DFT results

MoSiC2 [#115]
functional: DFT-PBE
resistivity times mean free path, ρλ (in the basal plane): 7.637 10⁻¹⁶ Ω m²
resistivity times mean free path, ρλ (along c): 9.403 10⁻¹⁶ Ω m²

B11 TiCu
functional: DFT-PBE
resistivity times mean free path, ρλ (in the basal plane): 9.899 10⁻¹⁶ Ω m²
resistivity times mean free path, ρλ (along c): 14.15 10⁻¹⁶ Ω m²

Hf2CuAl [#156]
functional: DFT-PBE
resistivity times mean free path, ρλ (in the basal plane): 13.38 10⁻¹⁶ Ω m²
resistivity times mean free path, ρλ (along c): 26.20 10⁻¹⁶ Ω m²

TaVN [P3m1], on the lattice of TaNbN
functional: DFT-PBE
resistivity times mean free path, ρλ (in the basal plane): 11.66 10⁻¹⁶ Ω m²
resistivity times mean free path, ρλ (along c): 11.64 10⁻¹⁶ Ω m²

PdCo4 [#139]
functional: DFT-PBEsol
resistivity times mean free path, ρλ (in the basal plane): 4.960 10⁻¹⁶ Ω m²
resistivity times mean free path, ρλ (along c): 10.08 10⁻¹⁶ Ω m²

NiFe2Co [#139]
functional: DFT-PBEsol
resistivity times mean free path, ρλ (in the basal plane): 5.627 10⁻¹⁶ Ω m²
resistivity times mean free path, ρλ (along c): 9.475 10⁻¹⁶ Ω m²

TiVCN [#160], at the lattice parameters of TiNbCN
functional: DFT-PBEsol
resistivity times mean free path, ρλ (in the basal plane): 8.648 10⁻¹⁶ Ω m²
resistivity times mean free path, ρλ (along c): 16.09 10⁻¹⁶ Ω m²

TaSiC2 [#160]
functional: DFT-PBEsol
resistivity times mean free path, ρλ (in the basal plane): 16.60 10⁻¹⁶ Ω m²
resistivity times mean free path, ρλ (along c): 12.50 10⁻¹⁶ Ω m²

Au2AgIn [#156]
functional: DFT-PBEsol
resistivity times mean free path, ρλ (in the basal plane): 11.55 10⁻¹⁶ Ω m²
resistivity times mean free path, ρλ (along c): 12.83 10⁻¹⁶ Ω m²

PtGeO2 [#166]
functional: DFT-PBEsol
resistivity times mean free path, ρλ (in the basal plane): 10.70 10⁻¹⁶ Ω m²

nickeline (NiAs) [P63/mmc], at 10 GPa
functional: DFT-PBE
resistivity times mean free path, ρλ (in the basal plane): 8.482 10⁻¹⁶ Ω m²
resistivity times mean free path, ρλ (along c): 7.913 10⁻¹⁶ Ω m²

α-Zr [P63/mmc]
functional: DFT-PBEsol
resistivity times mean free path, ρλ (in the basal plane): 14.93 10⁻¹⁶ Ω m²
resistivity times mean free path, ρλ (along c): 9.591 10⁻¹⁶ Ω m²

PtSb [#194], at the lattice parameters of NiSb
functional: DFT-PBE
resistivity times mean free path, ρλ (in the basal plane): 10.49 10⁻¹⁶ Ω m²
resistivity times mean free path, ρλ (along c): 10.64 10⁻¹⁶ Ω m²

strontium disilicide [#164]
functional: DFT (LDA)
resistivity times mean free path, ρλ (in the basal plane): 24.38 10⁻¹⁶ Ω m²
resistivity times mean free path, ρλ (along c): 37.02 10⁻¹⁶ Ω m²

1T-titanium ditelluride [#164], at the lattice parameters of HfTe2
functional: PBE+D3(BJ)
resistivity times mean free path, ρλ (in the basal plane): 25.36 10⁻¹⁶ Ω m²

Hf2Ag [#139]
functional: DFT-PBEsol
resistivity times mean free path, ρλ (in the basal plane): 19.35 10⁻¹⁶ Ω m²
resistivity times mean free path, ρλ (along c): 18.39 10⁻¹⁶ Ω m²

In2Cu [#164]
functional: DFT-PBE
resistivity times mean free path, ρλ (in the basal plane): 8.578 10⁻¹⁶ Ω m²
resistivity times mean free path, ρλ (along c): 11.76 10⁻¹⁶ Ω m²

RuIrCuPt [P4mm]
functional: DFT-PBEsol
resistivity times mean free path, ρλ (in the basal plane): 6.757 10⁻¹⁶ Ω m²
resistivity times mean free path, ρλ (along c): 11.95 10⁻¹⁶ Ω m²

palladium ditelluride [#164], pressure: 3 GPa
functional: DFT-PBE
resistivity times mean free path, ρλ (in the basal plane): 12.08 10⁻¹⁶ Ω m²
resistivity times mean free path, ρλ (along c): 13.33 10⁻¹⁶ Ω m²

TaMo [#129]
functional: DFT-PBE
resistivity times mean free path, ρλ (in the basal plane): 7.025 10⁻¹⁶ Ω m²
resistivity times mean free path, ρλ (along c): 8.142 10⁻¹⁶ Ω m²

titanium hydride [#139], at the lattice parameters of ZrH2
functional: DFT-PBE
resistivity times mean free path, ρλ (in the basal plane): 21.75 10⁻¹⁶ Ω m²
resistivity times mean free path, ρλ (along c): 19.03 10⁻¹⁶ Ω m²

tetragonal LaC2 [I4/mmm], at 2 GPa
functional: DFT-PBE
resistivity times mean free path, ρλ (in the basal plane): 14.33 10⁻¹⁶ Ω m²
resistivity times mean free path, ρλ (along c): 9.665 10⁻¹⁶ Ω m²

ZrVN2 [#187]
functional: DFT-PBE
resistivity times mean free path, ρλ (in the basal plane): 14.40 10⁻¹⁶ Ω m²
resistivity times mean free path, ρλ (along c): 5.602 10⁻¹⁶ Ω m²

L11 PtCu [R-3m]
functional: DFT-PBEsol
resistivity times mean free path, ρλ (in the basal plane): 6.522 10⁻¹⁶ Ω m²
resistivity times mean free path, ρλ (along c): 14.56 10⁻¹⁶ Ω m²